Calculated properties

Task: estimate the vdW-DF3-opt2 result for orthorhombic LaTe3 (space group Cmcm).
Answer: E_f -1.10 eV atom⁻¹

Q: What does Boltzmann equation in the hybrid HSE06 give for RbCrV3O8 (space group Cm) (temperature: 300) (remark: without scattering by spins, k-mesh untested)?
A: The mean phonon thermal conductivity at 300 K from Boltzmann transport with the HSE06 hybrid functional is 7.76 W/m-K, the lattice contribution to the thermal conductivity at 300 K, minimized over direction (Boltzmann equation, HSE06 hybrid functional) is 4.29 W/m-K and the ratio of maximum to minimum directional lattice thermal conductivity at 300 K from the Boltzmann transport equation with HSE06 is 3.22.